Simulation summary

hybrid DFT (HSE06) predicts that a Si dangling bond (backed by two Si and one Ge, a centre of the Pb family) with added F near the interface of SiO2 layer on Si0.75Ge0.25(001) strained to match silicon in-plane (0.9 Å into the Si0.75Ge0.25 from interface 1) (remark: one site in one model; the site was built around H, so may be tight; a lower structure may be missing; not checked against measurements) has a binding energy (positive if bound) relative to interstitial F 8.4 Å into the Si0.75Ge0.25 (Fermi level at the VBM of Si0.75Ge0.25) of 2.60 eV, a binding energy (positive if bound) relative to interstitial F 8.4 Å into the Si0.75Ge0.25 (Fermi level at mid-gap of Si0.75Ge0.25) of 3.06 eV and a binding energy (positive if bound) relative to interstitial F 8.4 Å into the Si0.75Ge0.25 (Fermi level at the CBM of Si0.75Ge0.25) of 2.47 eV.